{"formula": "4H-SiC (P63mc) with Cd on 1.56% of the C sites (7.6×10²⁰ cm⁻³)", "case": "periodic array of neutral dopants, site beside 4 Si (hexagonal), at the undoped r2SCAN lattice, site symmetry 3m, no spin-orbit coupling", "xc": "r2SCAN", "remark": "not checked against measurements", "calculated mean energy of the lowest minority-spin Cd p level in the gap (above the valence band edge) [eV]": 1.75, "calculated bottom of the lowest minority-spin Cd p level in the gap (above the valence band edge) [eV]": 1.67, "calculated top of the lowest minority-spin Cd p level in the gap (above the valence band edge) [eV]": 1.80, "filling of the lowest minority-spin Cd p level in the gap [%]": 100, "share on Cd of the lowest minority-spin Cd p level in the gap [%]": 27}